First-principles data

Task: estimate the r2SCAN meta-GGA result for Ag3Sc3Ge2Si (space group P-62m).
Answer: formation energy per atom -0.59 eV per atom

Task: estimate the r2SCAN meta-GGA result for NbZrN2 (space group Pbcm).
Answer: ρλ along the worst axis 55.5 ×10⁻¹⁶ Ω m²

Q: What does r2SCAN meta-GGA give for Ti2Mn3Fe (space group R-3m)?
A: The net magnetization is 0.90 μ_B/atom.

Task: estimate the r2SCAN+rVV10 result for thallium(III) selenide (Tl2Se3) (space group C2/c).
Answer: bulk modulus K 28 GPa

Q: What does r2SCAN meta-GGA give for BaAu2Ga6 (space group P4/mmm)?
A: The 4p orbital population per Ga atom (occupied states) is 2.0 and the centroid of the occupied Ga 4p PDOS (E_F = 0) is -3.97 eV.

Task: estimate the r2SCAN meta-GGA result for Y2AgGe (space group Amm2).
Answer: L* (CIELAB colour) 74, CIELAB red-green coordinate a* -1, b* value 8 and chroma C* 8

Task: estimate the r2SCAN meta-GGA result for Zn2Ag2F7 (space group Fd-3m).
Answer: ε_2 at 0.5 eV excluding the intraband (Drude) term 4.5, ε_2 at 0.75 eV excluding the intraband (Drude) term 1.1, ε_2 at 1 eV excluding the intraband (Drude) term 0.19, ε_2 at 1.25 eV excluding the intraband (Drude) term 0.13, ε_2 at 1.5 eV excluding the intraband (Drude) term 0.18 and ε_2 at 2 eV excluding the intraband (Drude) term 0.61

Task: estimate the r2SCAN meta-GGA result for Fe4WSc (space group F-43m).
Answer: shortest Fe–Fe distance 2.43 Å, minimum Sc–Fe interatomic distance 2.85 Å and minimum W–Fe interatomic distance 2.85 Å

Q: What does r2SCAN meta-GGA give for AuV4GeN2 (space group P-6m2)?
A: The hyperbolic window width is 0.00 eV and the mean interband ε″ (800–2500 nm) is 51.

Task: estimate the r2SCAN+rVV10 result for C13H11NSSe (space group P-1).
Answer: C24 -6.2 GPa, C25 -0.2 GPa, C26 2.8 GPa, C34 -8.8 GPa, C35 2.7 GPa and C36 0.6 GPa

Q: What does r2SCAN meta-GGA give for PtSc6P2S3 (space group C2/m)?
A: The mean interband ε″ (800–2500 nm) is 24.

Task: estimate the r2SCAN meta-GGA result for Sn3Nb (space group Imm2).
Answer: DOS(E_F) 0.40 per eV per atom

Q: What does r2SCAN meta-GGA give for Au4Pd3Y2 (space group C2/m)?
A: The minimum Pd–Au interatomic distance is 2.84 Å and the minimum Y–Pd interatomic distance is 2.88 Å.

Q: What does r2SCAN meta-GGA give for Sn4AgIr3La2 (space group P-4m2)?
A: The ρλ along the worst axis is 69.4 ×10⁻¹⁶ Ω m².

Task: estimate the r2SCAN meta-GGA result for Fe8Nb3Y (space group P3m1).
Answer: 4d orbital population per Y atom (occupied states) 2.5, centroid of the occupied Y 4d PDOS (E_F = 0) -2.40 eV, 4d orbital population per Nb atom (occupied states) 4.3, centroid of the occupied Nb 4d PDOS (E_F = 0) -2.25 eV, 3d orbital population per Fe atom (occupied states) 6.7 and centroid of the occupied Fe 3d PDOS (E_F = 0) -2.60 eV

Q: What does r2SCAN+U+rVV10 give for TiSrRbBr6 (space group Cc)?
A: The volume per atom is 31.4 Å³/atom.

Q: What does r2SCAN with spin–orbit coupling give for ZnMgCs2F6 (space group R-3m)?
A: The spin splitting ΔE_VB is 0.00 meV, the coefficient α of the SOC-induced valence-band spin splitting is 0.00 eV Å, the spin splitting of the conduction band is 0.00 meV and the conduction-band spin-splitting coefficient α is 0.00 eV Å.

Q: What does r2SCAN meta-GGA give for Rb2CrAgH6 (space group P-3m1)?
A: The magnitude of the H quadrupole coupling constant is 0.038 MHz and the highest NQR transition frequency for H is 0.030 MHz.

Task: estimate the r2SCAN+U result for SnCu2TlF8 (space group P-1).
Answer: formation energy per atom -2.12 eV per atom

Q: What does r2SCAN meta-GGA give for SnAg9Ca2 (space group R-3m)?
A: The density of states at the Fermi energy including spin-orbit interaction is 0.31 per eV per atom.

Q: What does r2SCAN meta-GGA give for Zn4AuPt3Sr2 (space group P-4m2)?
A: The modulus of rigidity (G) is 16.7 GPa, the Young's modulus (Y) is 47.3 GPa, the Poisson's ratio ν is 0.41, the ρ is 10.2 g/cc, the hydrostatic bulk modulus is 88.7 GPa and the universal anisotropic index is 3.5.

Q: What does r2SCAN meta-GGA give for ZrCuAgS3 (space group Pnma)?
A: The average partial charge on silver by Bader partitioning is 0.46 e, the average partial charge on copper by Bader partitioning is 0.45 e, the average partial charge on zirconium by Bader partitioning is 2.15 e and the average partial charge on sulfur by Bader partitioning is -1.02 e.

Task: estimate the r2SCAN+rVV10 result for CePbLi2Cl8 (space group P-1).
Answer: 3p orbital population per Cl atom (occupied states) 5.4 and band center ε_3p − E_VBM of occupied Cl states -1.73 eV

Task: estimate the r2SCAN meta-GGA result for Fe2Y6Ge (space group Immm).
Answer: Y 4d partial density of states at the Fermi level per eV per Y atom 0.50, Fe 3d partial density of states at the Fermi level per eV per Fe atom 0.41, Ge 4s partial density of states at the Fermi level per eV per Ge atom 0.023 and Ge 4p partial density of states at the Fermi level per eV per Ge atom 0.13

Task: estimate the r2SCAN+rVV10 result for CaRbBrCl2 (space group P4mm).
Answer: volume per atom 32.3 Å³/atom

Q: What does r2SCAN meta-GGA give for LaLuNi2Al4 (space group Amm2)?
A: The optical dielectric constant (real part, 633 nm) is 1.6 and the imaginary dielectric function ε_2(633 nm) is 22.

Task: estimate the r2SCAN meta-GGA result for SrY4Si3O13 (space group P63).
Answer: splitting of the top two valence bands 0.32 eV

Q: What does r2SCAN meta-GGA give for In5Ag2Y4 (space group P2/m)?
A: The formation energy per atom is -0.49 eV per atom.

Task: estimate the r2SCAN meta-GGA result for Zn2Au4Sr3 (space group C2/m).
Answer: optical dielectric constant (real part, 633 nm) -5.8 and imaginary dielectric function ε_2(633 nm) 12

Q: What does r2SCAN+U give for Fe3TiV2P6O24 (space group P1)?
A: The C44 is 55.8 GPa, the C55 is 49.3 GPa, the C66 is 56.3 GPa, the C14 is 9.0 GPa, the C15 is -3.0 GPa and the C16 is -1.8 GPa.

Task: estimate the r2SCAN+rVV10 result for AmCuBr6 (space group C2/m).
Answer: copper site moment -0.53 Bohr magnetons and americium site moment 5.48 Bohr magnetons

Task: estimate the r2SCAN+rVV10 result for UP2O6F2 (space group P-3m1).
Answer: CBM effective mass 8.80 mₑ